Calculated properties

| Crystal | System | Method | Shortest non-bonded Ti...C distance between molecules [Å] |
|---|---|---|---|
| solid Ti2(dmae)4(C2H4O2)2 (C2H4O2 has SMILES [O-]CC[O-]) | molecular crystal in the P-1 structure, primitive cell of 1 formula unit | rev-vdW-DF2 | 4.36 |